Simulation summary

Within DD-RSH-CAM, Mg$_{4}$HgPbSe$_{4}$Te$_{2}$ in Cm, No. 8 (ε$_{biax}$ = +3% in the (010) plane) is found to have a calculated band gap of 1.88 eV.